CoNiPd6 (P4/mmm) by r2SCAN -> optical absorption per unit volume of a small spherical particle in water between 400 and 700 nm 15 μm²/μm³, optical absorption per unit volume of a small spherical particle in water between 700 and 1350 nm 3.3 μm²/μm³
La2YAl2 (Immm) by r2SCAN -> Al 3p electron count per atom (filled states) 2.2, occupied Al 3p band centre relative to EF -1.55 eV
C15H15N3OS (P-1) by r2SCAN+rVV10 -> Vzz at the O nucleus 13.8 ×10²¹ V/m², (Vxx − Vyy)/Vzz at the O site 0.58, size of the O NMR quadrupolar coupling CQ 8.54 MHz, position of the highest-frequency peak in the oxygen NQR spectrum 2.42 MHz, Vzz at the S nucleus 21.5 ×10²¹ V/m², (Vxx − Vyy)/Vzz at the S site 0.65
Sc3Rh2Cu (P4/mmm) by r2SCAN -> modulus of rigidity (G) 53.3 GPa, Young's modulus of elasticity 140 GPa, negative ratio of transverse to axial strain 0.32, volumetric mass density 6.70 g/cc, bulk modulus 127 GPa, universal anisotropy 0.04